Computed values

With optB88-vdW//r²SCAN+rVV10, we obtain for the reaction O-[C4H12NSi]* + HfCp2Me2 → O-Hf(C5H5)2Me* + [C4H12NSi]Me (HfCp2Me2 = bis(cyclopentadienyl)dimethylhafnium) at a full inhibitor layer of bis(dimethylamino)dimethylsilane (bound by SiMe2(NMe2)2 + H* → SiC4H12N* + C2H7N; 2.1 per nm²), less one molecule per cell, on amorphous SiO2 surface with an OH density of 4.1 nm⁻² (1.45 nm² supercell) (remark: not checked against measurements; a higher saddle may lie on the way; from a constrained structure, not a true saddle; one patch of a glass that a learned potential made; the reference layer relaxed to a lower form; the slab has a lower form) a transition-state energy (relative to the separated reactants) of 1.96 eV and an activation barrier (from the adsorbed state) of 3.06 eV.